Pb2TeCl2 in P-3m1; WC; elastic Debye temperature: 147.8 K
K2CdThTe2S2 in P2/m; PET-MAD-S 1.6+D3(BJ) (machine-learned potential); elastic Debye temperature: 206.8 K
Zr4VCr3Ge4 in C2/m; SevenNet-0 (machine-learned potential); elastic Debye temperature: 325.1 K
TiCoAl in I4mm; HISS; elastic Debye temperature: 571.9 K